r2SCAN predicts that CrGaV2 (Ama2) (remark: metallic, and in good metals electrons carry most of the heat) has a bulk over shear modulus of 1.37, a longitudinal sound speed of 5.85 km/s, a transverse sound speed of 3.55 km/s, a mean sound speed of 3.93 km/s, a Debye temperature of 486 K and a minimum lattice thermal conductivity of 1.2 W/(m K).
r2SCAN predicts that GeIrMg (P-62m) has an absorption of a small sphere in water (400 to 700 nm) of 16 μm²/μm³ and an absorption of a small sphere in water (700 to 1350 nm) of 5.7 μm²/μm³.
r²SCAN+rVV10 gives C13H20Br2O5 (P1) a hole mass (at 20° from the normal to the bc plane) of 9.4 m_e, a hole mass (at 15° from [11−1]) of 13 m_e and a hole mass (at 16° from [011]) of 45 m_e.
r2SCAN predicts that Al6BaCo (P4/mmm) has a volume of 19.7 Å³ per atom.
r2SCAN predicts that GaO (Immm) has a shear modulus of 55.5 GPa, a Young's modulus of 143 GPa, a Poisson ratio of 0.29, a density of 5.32 g/cm³, a hydrostatic bulk modulus of 108 GPa and a universal anisotropy index of 2.3.
r2SCAN gives CsCl-type ZnZr a wavelength (dip in reflectance) of 440 nm and a reflectance (dip in reflectance) of 50 %.
r2SCAN gives BaInRhSr2 (P4/mmm) a magnetic moment of 0.17 μB per atom.
r2SCAN gives K3O8P2Sc (P-3) a r2SCAN gap without the coupling of 4.97 eV.